Computed values

Formula	Symmetry	Theory	Result
C9H19ClN2O2S2Si	Pc	r2SCAN+rVV10	volume per atom 9.9 Å3/atom
TlFe(AsO4)2	I-4m2	r2SCAN+U	volume per atom 11.9 Å3/atom
CsK2As	Fm-3m	r2SCAN+rVV10	mean atoms-in-molecules (AIM) charge on Cs 0.61 e; mean atoms-in-molecules (AIM) charge on K 0.71 e; mean atoms-in-molecules (AIM) charge on As -2.03 e
CaSnSe2	P4/mmm	r2SCAN+rVV10	real part ε1 of the complex permittivity for 633 nm light 11; imaginary dielectric function ε2(633 nm) 18
Mg14NiZn	P-6m2	r²SCAN	average Bader volume per Mg atom 15.3 Å3; average Bader volume per Ni atom 51.3 Å3; average Bader volume per Zn atom 43.5 Å3
ScHf2AgN	P4/mmm	r²SCAN	ε2 at 0.5 eV excluding the intraband (Drude) term 4.3; ε2 at 0.75 eV excluding the intraband (Drude) term 11; ε2 at 1 eV excluding the intraband (Drude) term 17; ε2 at 1.25 eV excluding the intraband (Drude) term 21; ε2 at 1.5 eV excluding the intraband (Drude) term 19; ε2 at 2 eV excluding the intraband (Drude) term 18
Ti6IrCu	I4/mmm	r²SCAN	volume per atom 15.8 Å3/atom
CsCdBrCl2	P4/mmm	r2SCAN+rVV10	electron density-of-states effective mass 0.25 m0; Nc at 300 K 3.1e+18 cm⁻³; energy separation between the two lowest conduction bands 4.04 eV; hole eff. mass 0.76 m0; density of states effective mass of holes 1.2 m0; VB effective density of states at 300 K 3.2e+19 cm⁻³
Sr14Sn3As12	R3	r2SCAN+rVV10 shifted to the HSE06 gap	calculated absorption onset relative to the band gap 0.04 eV; photon energy hν at the 10 per micron onset of direct absorption 1.87 eV; α_dir(589 nm) 14 per μm; ideal solar cell efficiency for a 0.5 μm thick absorber with direct absorption only 30.1 %
Pb3Fe2(PO4)4	P21/c	r2SCAN+U	stiffness matrix element C46 -0.5 GPa
K5V3O10	P41212	r²SCAN	stiffness matrix element C11 59.8 GPa; stiffness matrix element C12 22.6 GPa; stiffness matrix element C13 20.2 GPa; stiffness matrix element C33 51.2 GPa; stiffness matrix element C44 15.0 GPa; stiffness matrix element C66 16.7 GPa
ZrMo2B4	Immm	r²SCAN	ε2 at 3 eV excluding the intraband (Drude) term 14; ε2 at 5 eV excluding the intraband (Drude) term 14
Rb3Ce2PuS6	C2/m	r2SCAN+rVV10	per-atom electron population of the occupied Rb(4p) states 6.0; mean energy of the filled rubidium 4p states measured from the valence band edge -11.88 eV; per-atom electron population of the occupied Ce(5d) states 1.7; per-atom electron population of the occupied Ce(4f) states 1.2; mean energy of the filled cerium 4f states measured from the valence band edge -0.32 eV; per-atom electron population of the occupied Pu(6d) states 2.0
Rb4MnSbCl12	P4/mmm	r2SCAN+U+rVV10	magnetic moment 0.00 μB/atom
KLiSe	P4/nmm	HSE06	calculated minimum vertical gap between the valence and conduction bands 3.55 eV; calculated SOC-corrected band gap 3.41 eV; calculated min. direct gap (incl. SOC) 3.42 eV
ZnVO(SeO3)2	P21/c	r2SCAN+U	V quadrupolar coupling magnitude 6.91 MHz; frequency of the uppermost V NQR line 1.45 MHz
C15H10ClFO	P-1	HSE06	calculated band gap 2.95 eV
2H-tantalum ditelluride	-	r2SCAN+rVV10	largest sphere-integrated spin magnetic moment 0.45 μB
zirconium magnesium molybdate	Pna21	r²SCAN	electron density-of-states effective mass 6.7 m0; Nc at 300 K 4.4e+20 cm⁻³; energy separation between the two lowest conduction bands 0.00 eV; hole eff. mass 11 m0; density of states effective mass of holes 9.3 m0; VB effective density of states at 300 K 7.1e+20 cm⁻³
SrTeBr6	C2/m	r2SCAN+rVV10	E_form -1.08 eV atom⁻¹
RbBeScO3	P21/m	r²SCAN	E(VB) − E(VB−1) 0.02 eV
C11H16N2O4S	P21	HSE06	calculated band gap 3.66 eV
Ni3Cr2O8	C2221	r2SCAN+U	E_form -1.52 eV atom⁻¹
RbCdPuBr6	P-31c	r2SCAN+U	μ_0M_s 0.17 T